Within GGA-PBEsol, tetragonal Ca4AlSn3 (I4/mcm) is found to have a density of electronic states g(E) within roughly 0.4 eV on either side of the Fermi level of 0.291 states/eV per atom, a polycrystalline shear modulus in the Voigt-Reuss-Hill approximation of 26.26 GPa, a Hill-averaged Young's modulus of 65.33 GPa, a C11 of 72.66 GPa, a C12 of 35.27 GPa and a C13 of 18.42 GPa. Within r²SCAN+D3(BJ)-ATM, monoclinic Sc3In2Te6(110) (C2/m) (17.8 Å thick layer) is found to have a work function of 4.81 eV. Cd incorporated on the Al sublattice (Cd_Al) in trigonal AlSnO3 (P-31m) (1/6 substitution) was studied in LDA, where its M_tot per cell equals 1 μ_B and its largest local magnetic moment (spin contribution) equals 0.125 μ_B. Within LDA, neutral Pd on the Ag site (Pd_Ag) in tetragonal ScPd2Ag (P4/mmm) (32 atoms per supercell) is found to have a density of electronic states g(E) within roughly 0.4 eV on either side of the Fermi level of 0.137 states/eV per atom.